DFT-r2SCAN run on rhombohedral Tl5Ir3O14 (R-3m) finished: B0 = 170 GPa
r2SCAN+rVV10 run on Nb4Mo10P7S14 (P63) finished: B0 = 72 GPa